Computed values

| Compound | Symmetry | Case | Theory | Remark | ²⁹Si Fermi contact term [MHz] | Anisotropic ²⁹Si hyperfine constant b (A∥ = a + 2b) [MHz] |
|---|---|---|---|---|---|---|
| 3C-SiC | F-43m | N on C's site next to a vacancy of Si, 3C polytype, charge -1, spin 1, about C3v symmetry, nucleus: Si with 4 C at 1.83 to 1.91 Å, 1.83 Å from the atom with the most spin, mean of 6 alike | HSE06 | the isotropic part lacks core polarization | 11.2 | -0.45 |
| Si | - | S_Si-Ge_Si pair, charge +1, spin 1/2, about C3v symmetry, nucleus: Si with 4 Si at 2.35 to 2.36 Å, 5.76 Å from the atom with the most spin, mean of 3 alike | HSE06 | the isotropic part lacks core polarization | -28.3 | -1.62 |
| o-HfO2 | Pca21 | Si_Hf-C_O pair, charge -1, spin 1/2, on the O site with 4 Hf at a mean 2.18 Å, about C1 symmetry, nucleus: Si with 3 O at 1.68 to 1.74 Å and 1 C at 1.86 Å, part of the defect, 1.86 Å from the atom with the most spin | DD-PBE0 on HSE06 geometries | this charge is never the stable one; the electron may be partly the host's own; the isotropic part lacks core polarization | 43.2 | -1.07 |
| α-quartz SiO2 | P3221 | Sn on Si's site next to Sn on Si's site, charge -1, spin 1/2, about C1 symmetry, nucleus: Si with 4 O at 1.59 to 1.62 Å, 4.89 Å from the atom with the most spin | HSE06 | a lower, rearranged state exists; the isotropic part lacks core polarization | -22.4 | -1.40 |
| β-Si3N4 | P63/m | Si_N-Ge_Si pair, charge +2, spin 1/2, on the N site with 3 Si at a mean 1.74 Å, about Cs symmetry, nucleus: Si with 4 N at 1.73 to 1.74 Å, 4.81 Å from the atom with the most spin, mean of 2 alike | PBEsol on HSE06 geometries | the isotropic part lacks core polarization | -15.8 | -1.31 |